Computed values

| Formula | Symmetry | Case | Functional | Remark | Substitution energy E_sub [eV] |
|---|---|---|---|---|---|
| strontium nitride chloride | No. 166 | C_N center, 1/7 substitution | MACE-MPA-0 (machine-learned potential) | - | 3.0 |
| ZnCd3S3Se | No. 6 | Ag_Zn center, 1/4 substitution | SevenNet-l3i5 (machine-learned potential) | - | 1.7 |
| TiMg7 | No. 187 | Ag_Mg center (site 1 of 3), 1/21 substitution | MACE-MPA-0 (machine-learned potential) | - | -0.3 |
| GaAlAs2 | No. 119 | Te_As center (next to 2 Al and 2 Ga), 1/16 substitution | PBEsol | doubtful | 0.9 |
| Al3CuCoIr | No. 99 | Cd_Al center (next to 4 Cu and 4 Ir), 1/12 substitution | r2SCAN | - | 1.7 |
| ZnCuO2 | No. 156 | F_O center (site 3 of 6), 1/18 substitution | vdW-DF2 | doubtful: it includes the strain energy of another functional's geometry | -1.6 |
| arsenic trisulfide | No. 12 | Se_As center (6-fold site), 1/12 substitution | r²SCAN+D3(BJ) | doubtful | 1.7 |
| GaAlN2 | P3m1 | Zn substituting for Ga (site 2 of 2), 1 in 8 | PBE+rVV10L | doubtful: it includes the strain energy of another functional's geometry | 2.4 |
| cubic lead fluoride | - | Ba_Pb center, 1/8 substitution | PBE | doubtful: it includes the strain energy of another functional's geometry | -4.4 |
| Al3Ir | No. 221 | Ni_Ir center, 1/8 substitution | PBEsol | - | 1.0 |
| Li2PdAl | F-43m | Zn substituting for Al, 1 in 8 | MACE-MPA-0 (machine-learned potential) | - | 0.4 |
| Laves phase Bi2Cs | No. 227 | Sn_Bi center, 1/16 substitution | r2SCAN | doubtful: it includes the strain energy of another functional's geometry | 0.6 |
| In3GaSe3S | P3m1 | Pb substituting for In (site 1 of 3), under +3% of biaxial strain in the (0001) plane (on the ordered crystal's own axes), 1 in 12 | PBE+D3(BJ) | - | 1.2 |
| kesterite-type copper zinc silicon selenide | - | Ga_Zn center, 1/4 substitution | r²SCAN+D3(BJ)-ATM | - | 1.6 |
| Al4GaP5 | No. 8 | Ge_Al center (site 1 of 2), 1/12 substitution | r²SCAN+rVV10 | doubtful: it includes the strain energy of another functional's geometry | 2.4 |
| NbTa2N3 | No. 190 | Hf_Ta center (6-fold site), 1/12 substitution | r2SCAN | - | -1.3 |